Formula & Space group & System & Functional & Remark & Specific surface energy [J m-2] \\
\hline
NiS₄V₂ (001) surface & #12 & 5.2 Å thin film & vdW-DF2 & doubtful: it includes the strain energy of another functional's geometry & 1.35 \\